DFT results

* interstitial H near the interface of Al2O3 on As-terminated In0.5Ga0.5As(001), 9.2 Å into the In0.5Ga0.5As from interface 1, the upper As-terminated (001) face of In0.5Ga0.5As against Al2O3, bonded to 1 As + 1 In at charge +1, bonded to 1 Ga at charge -1, Fermi level at the VBM of In0.5Ga0.5As, against H2 molecules: HISS (remark: one site in one model; not checked against measurements) E$_{form}$(q = +1) 0.53 eV, E$_{form}$(q = 0) 1.83 eV
* adsorbed Ru(CH$_3$C(O)CHC(CH$_2$)O) on Ru(0001): optB88-vdW//rev-vdW-DF2 (remark: the same calculation in rev-vdW-DF2 missed its lab check) formation energy referenced to solid Ru and gas-phase CH$_4$, H$_2$O and H$_2$ 4.81 eV
* interstitial oxygen in amorphous InGaZnO$_4$, at a site where it rests at charge 0 as a peroxide ion, with O bonded to Ga at 1.85 Å, In at 2.28 Å, In at 2.29 Å, and O bonded to Zn at 1.96 Å, In at 2.22 Å, Fermi level at the conduction band minimum, against ½O2: DFT-HSE06 (remark: a learned potential made the glass; not checked against measurements, and a related check on crystals missed; one site in one model) E$_{form}$, charge state 0 1.27 eV, E$_{form}$, charge state -2 -0.75 eV
* cyclic CH$_2$CH$_2$CH$_2$CH$_2$CH adsorbed on the Mo(111) surface: RPBE//rev-vdW-DF2 (remark: the same calculation in rev-vdW-DF2 missed its lab check) formation energy referenced to gas-phase CH$_4$ and H$_2$ 4.80 eV
* Ti(C$_2$H$_4$)I$_3$ on Al-terminated gamma-TiAl(110): RPBE//rev-vdW-DF2 (remark: the same calculation in rev-vdW-DF2 missed its lab check; some starts fell apart, so it may be short-lived) formation energy referenced to solid Ti and gas-phase CH$_4$, HI and H$_2$ -1.96 eV
* single Cl-for-O substitution in an amorphous oxide with cation composition In:Ga:Zn = 5:1:6, E$_F$ at CBM, vs. ½Cl$_2$ and ½O$_2$, original O-site coordination: 1 Ga (1.87 Å) + 3 Zn (2.02, 2.10, 2.14 Å): HISS (remark: a learned potential made the glass; not checked against measurements; one site in one model; may include the glass's own relaxation) E$_{form}$, charge state +1 1.45 eV, E$_{form}$, charge state -1 2.84 eV
* SiH2CH3 adsorbed on Si-terminated PtSi(011) (axes b < a < c): rev-vdW-DF2 (remark: this method missed its lab check) ΔE$_f$ (vs. CH$_4$(g), SiH$_4$(g), H$_2$(g)) -0.77 eV
* interstitial O in amorphous In-Ga-Zn oxide (In:Ga:Zn = 1:3:6), at a site where it rests at charge 0 as a peroxide ion, with O bonded to Ga at 1.92 Å, Zn at 2.23 Å, and O bonded to Ga at 1.92 Å, Ga at 1.94 Å, Fermi level at the conduction band minimum, against ½O2: DFT-r2SCAN (remark: a learned potential made the glass; not checked against measurements, and a related check on crystals missed; one site in one model) E$_{form}$, charge state 0 1.00 eV, E$_{form}$, charge state -2 -1.19 eV
* SiN on the Si-terminated (111) surface of NiSi$_2$: RPBE//rev-vdW-DF2 (remark: the same calculation in rev-vdW-DF2 missed its lab check) ΔE$_f$ (vs. NH$_3$(g), SiH$_4$(g), H$_2$(g)) 1.13 eV
* Al(hfac)I adsorbed on Al-terminated θ-CuAl2(001), hfac: hexafluoroacetylacetonate: rev-vdW-DF2 (remark: this method missed its lab check) formation energy (against Al(s), HI(g), H2O(g), CH4(g), HF(g) and H2(g)) 4.64 eV
* SiH/MoSi$_2$(110) (tetragonal phase, Mo/Si-terminated): r2SCAN+rVV10//rev-vdW-DF2 (remark: the same calculation in rev-vdW-DF2 missed its lab check) formation energy referenced to gas-phase SiH$_4$ and H$_2$ -0.78 eV
* BCl adsorbed on Rh(211): RPBE//rev-vdW-DF2 (remark: the same calculation in rev-vdW-DF2 missed its lab check) ΔE$_f$ (vs. BH$_3$(g), HCl(g), H$_2$(g)) -2.43 eV